Computed values

single Cd adatom on suspended graphene with a six-atom vacancy formed by removing one hexagonal ring / r2SCAN+rVV10 (remark: not checked against measurements; the atom falls into the opening, which then holds it; leaving the opening costs more) / energy barrier for passing through the monolayer from the landing site 0.00 eV
isolated neutral Fe–Se diatomic system, lowest state identified, atoms colliding head-on, vs. initial relative kinetic energy / scalar-relativistic PBE0 (remark: not checked against measurements) / internuclear separation at closest approach for E = 1000 eV 0.557 Å / internuclear separation at closest approach for E = 3000 eV 0.3895 Å
SiCl2 on a clean silicon (100) surface, p(2×2) reconstruction with asymmetric (buckled) dimers, 0.85 intact molecules per nm² / r2SCAN+rVV10 (remark: this method missed its lab check; at best metastable, as a reacted form is lower in r2SCAN+rVV10) / adsorption energy (negative if bound) -2.68 eV
amorphous oxide of In and Zn in the atomic ratio 1:3, O atom (of a hydroxyl; neighbours Zn at 1.98 Å (which has 4 O), Zn at 2.09 Å (4 O), Zn at 2.13 Å (5 O); H at 1.026 Å; 1.03 Å from the defect) at interstitial H (charge +1; as a hydroxyl; nearest metals Zn at 2.3 Å, Zn at 2.3 Å, Zn at 2.5 Å, Zn at 2.5 Å and In at 2.6 Å) / HSE06 on r2SCAN geometries (remark: such values missed their lab check; a learned potential made the glass) / ¹⁷O C_Q -3.11 MHz / ηQ 0.65
perovskite CaZrO3, stress-free, space group Pnma, pseudocubic axes a ≤ b ≤ c, single domain at 0 K and fixed strain / DFT-PBEsol (remark: not checked against measurements) / differential permittivity along a averaged over fields from −1 to +1 MV/cm 56.1 / a-axis polarisation induced by a field of 1 MV/cm 4.88 μC/cm2 / capacitive energy density at an a-axis electric field of 1 MV/cm 2.41 J/cm³
NbN (P-6m2), W(i) center / DFT (r2SCAN) (remark: not checked against measurements) / solution energy of W relative to bulk W 12.50 eV
B2 NiAl (Pm-3m), Cr on Ni's site / DFT-PBEsol (remark: not checked against measurements) / formation energy relative to the unstrained crystal at -1.5% hydrostatic volume strain 61 meV / formation energy relative to the unstrained crystal at +1.5% hydrostatic volume strain -62 meV / formation energy shift under +2% in-plane biaxial strain on (001) -88 meV / formation energy change ΔE_form (uniaxial stress ∥ [100], -1% strain) 6 meV / formation energy change ΔE_form (uniaxial stress ∥ [100], +1% strain) -11 meV
gas-phase dissociative electron attachment e⁻ + MeOH → CH3 + OH⁻, parent molecule: methanol / ωB97M-V//ωB97X-D3(BJ) (remark: not checked against measurements) / 0 K thermochemical threshold energy 2.19 eV
hydroxylated α-cristobalite SiO2(101) with 4.9 single silanols per nm², reaction O-Si(OEt)3* + H2O → O-Si(OH)(OEt)2* + EtOH (co-reactant's ligand exchange; following O-H* + Si(OEt)4 → O-Si(OEt)3* + EtOH; the grafted Si is bonded to one O of the surface), A = 1.63 nm² per surface cell / r2SCAN+rVV10 (remark: the saddle covers only part of the step) / lower bound on the size of the imaginary frequency along the reaction coordinate at the TS 668 1/cm
bare NiSi(010), in the setting Pnma, whose b is the shortest axis, C atom (in C2H5; bonded to 3 H and C; one of 2 alike) of reacted GaEt3 (split into C2H5Ga (on Ni) and 2 × C2H5 (on Si)), coverage 0.89 per nm² / RPBE ΔSCF on r2SCAN+rVV10 geometries (remark: not checked against measurements; the thin slab distorts; the surface is metastable, as it has a lower form; other products may be lower) / ΔBE (C 1s, adsorbate-free surface WF added) vs. C bonded to 3 H and C in TEGa gas -1.31 eV
zinc-blende Si0.5Ge0.5, Pd(Si) center, ordered alloy, total magnetic moment 1 μB for q = -1 and 0 μB for q = -2 / hybrid DFT (HSE06) (remark: the spin is unsure; such energies were too low in their lab check) / vertical photoionisation energy for electron release from charge state -2 0.21 eV / vertical emission energy for recombination of a valence band hole with the defect in charge state -2 0.88 eV
MFM capacitor at 0 V (ferroelectric: tetragonal P4mm PbTiO3 (001), both electrodes: Pt (001)), 17 cation planes thick, ending in PbO, fcc Pt strained to fit the film, abrupt single-domain model, with La in place of all the outermost cations at its top interface / r2SCAN+rVV10 (remark: not checked against measurements; carriers spilled into the film in r2SCAN+rVV10, so barriers and fields reflect a pinned band edge, not the interface; a band edge is near the Fermi level in r2SCAN+rVV10, so carriers may spill into the film) / change in mean electron barrier of both interfaces on polarization reversal (Pup − P_down) -1.04 eV
VSi2 (P6222), free-standing 0.48 nm diameter [0001] nanowire, 9 atoms per repeat, as V3Si6 / DFT (r2SCAN) (remark: partly reconstructed from the ideal cut; magnetic here, unlike the bulk, perhaps spuriously) / average relaxation-induced bond strain with respect to the ideal as-cut geometry 1.5 % / maximum internuclear distance across the wire 3.4 Å
GaN (P63mc), Ga-site Al at an a-type TED, Burgers vector 1/3⟨11-20⟩, line along [0001], glide plane (1-100), core structure: 5/7 ring, one defect per 10.4 Å of line / DFT (r2SCAN) / distance between Al and its closest neighboring atom at the core, charge 0 1.84 Å / Löwdin charge on Al at the dislocation core in charge state 0 1.12 e / distance of the lowest-energy site from the dislocation core centre, charge state 0 4.7 Å / excess Voronoi cell volume in the defect-free core at its preferred segregation site (charge state 0) -6.9 %
isolated neutral F–Ti diatomic system, pair energy minus the sum of the isolated-atom energies, lowest state found / scalar-relativistic Hartree-Fock (remark: not checked against measurements) / interaction potential at an internuclear distance of 1.5 Å -1.640 eV
isolated neutral Si–Tc diatomic system, pair energy minus the sum of the isolated-atom energies, lowest state found / scalar-relativistic LDA (remark: not checked against measurements) / interaction potential at an internuclear distance of 1.1 Å 59.43 eV / interaction potential at an internuclear distance of 1.2 Å 36.17 eV / interaction potential at an internuclear distance of 1.3 Å 21.08 eV / interaction potential at an internuclear distance of 1.4 Å 11.60 eV / interaction potential at an internuclear distance of 1.5 Å 5.201 eV / interaction potential at an internuclear distance of 1.6 Å 0.897 eV